DFT results

- the reaction MoCpN(CO)2* → MoCp(CO)2* + N* on Mo(110): harmonic transition-state theory on rev-vdW-DF2 (remark: this method missed its lab check on barriers; the saddle has no imaginary mode on a rigid slab) log10 of the forward rate constant in s⁻¹ (200 °C) 3.8, log10 of the forward rate constant in s⁻¹ (300 °C) 5.5, log10 of the forward rate constant in s⁻¹ (400 °C) 6.7, log10 of the backward rate constant in s⁻¹ (300 °C, per site at unit coverages) 7.0
- decomposition of surface-bound cyclo[C(C(CH3)2)CHCHC(CH3)CHCH] to adsorbed cyclo[C(C(CH2)(CH3))CHCHC(CH3)CHCH] and adsorbed H over Ru(0001): harmonic transition-state theory on RPBE//rev-vdW-DF2 log10 of the forward rate constant in s⁻¹ (200 °C) 6.5, log10 of the forward rate constant in s⁻¹ (300 °C) 7.7, log10 of the forward rate constant in s⁻¹ (400 °C) 8.5, log10 of the backward rate constant in s⁻¹ (300 °C, per site at unit coverages) 4.0